Calculated properties

Within HSE06, interstitial H near the interface of SiO2 on Si(001) under 1.5% biaxial compression (0.5 Å from interface 1 in a-SiO2, bonded to 1 Si for q = +1 and to 1 Si for q = -1) (remark: one site in one model) is found to have a net spin moment (charge state +1) of 0.00 μB, a length of the H atom's shortest bond, to Si (charge state +1) of 1.464 Å and an intrinsic atomic orbital (IAO) charge of the H atom (charge state +1) of -0.10 e.

N on O's site with added F near the interface of amorphous SiO2 on amorphous InGaZnO4 (model 2) (1.5 Å into the amorphous InGaZnO4 from interface 1) was studied in HSE06 (remark: one site in one model; its depth differs with its charge), where its net spin moment (charge state +4) equals 0.00 μB.

Within HSE06, H interstitial near the amorphous Al2O3/amorphous InGaZnO4 interface (within amorphous InGaZnO4, 6.5 Å off interface 2, attached to 1 O in charge state q = +1, to 2 Zn in charge state q = -1) (remark: one site in one model) is found to have a net spin moment (charge state -1) of 0.00 μB, a length of the H atom's shortest bond, to Zn (charge state -1) of 1.584 Å and an intrinsic atomic orbital (IAO) charge of the H atom (charge state -1) of -0.51 e.

Within HSE06, an O vacancy near the nitrided SiO2/4H-SiC interface (polar faces) (depth 3.0 Å in a-SiO2 from interface 1, Si-face 4H-SiC(0001)/nitrided SiO2, site bound to 2 Si) (remark: one site in one model) is found to have a net spin moment (charge state 0) of 0.00 μB and a shortest distance across the vacancy, Si-Si (charge state 0) of 2.32 Å.